Computed values

compound & symmetry & method & result \\
\hline
Ti2NaGe2NOF18 & P2_1 & r2SCAN meta-GGA & energy of formation -2.81 eV/atom \\
V3Sn2S6 & R-3 & r2SCAN meta-GGA & net moment 0.00 μB/atom \\